crystal  space group  system  functional  remark  surface energy [J/m²]
(0 0 1)-oriented rutile magnesium difluoride surface  P4_2/mnm  t_film = 7.7 Å  revTPSS  doubtful: it includes the strain energy of another functional's geometry  1.02